First-principles data

Mg<sub>3</sub>VS<sub>4</sub> in R-3m
functional: r2SCAN+rVV10
volume: 17.0 Å³ per atom

Ti2TaW2C5 in P63/mmc
functional: DFT (r2SCAN)
density: 11.22 g/cm³
energy above competing phases: 88 meV/atom
cohesive energy: 7.69 eV/atom
states at Fermi level: 0.22 per eV per atom

Ti<sub>2</sub>Mo<sub>4</sub>Ga in Pnma, no spin
functional: DFT (r2SCAN)
volume: 15.5 Å³ per atom

Zr<sub>3</sub>Re<sub>5</sub>Be in R-3, (0001) surface
functional: DFT (r2SCAN)
surface energy: 2.41 J/m²